Simulation summary

Calculations on InPdLu (space group No. 189) ((11-20)-oriented single crystal, current in the (11-20) plane at 90° to [0001], completely diffuse boundary scattering at the surfaces) with r2SCAN + a Boltzmann size-effect model (remark: not checked against measurements; its bulk resistivity comes from a calculation that missed its lab check; the phonons aren't converged) yield a square-wire resistivity at 295 K (5 nm wide) of 98.5 μΩ cm, a square-wire resistivity at 295 K (10 nm wide) of 76.6 μΩ cm and a square-wire resistivity at 295 K (20 nm wide) of 65.8 μΩ cm.
Calculations on OsSi (space group No. 221) (single-crystalline, specularity parameter p = 0, average over crystal orientations) with r2SCAN + a Boltzmann size-effect model (remark: not checked against measurements; its bulk resistivity comes from a calculation that missed its lab check) yield a square-wire resistivity at 295 K (5 nm wide) of 37.5 μΩ cm, a square-wire resistivity at 295 K (10 nm wide) of 21.4 μΩ cm, a square-wire resistivity at 295 K (20 nm wide) of 13.1 μΩ cm and a square-wire resistivity at 295 K (50 nm wide) of 7.90 μΩ cm.